DFT results

WC run on Sc2TiS4 (Cmmm) finished: density of states within about 0.2 eV of the Fermi level = 0.615 states/eV per atom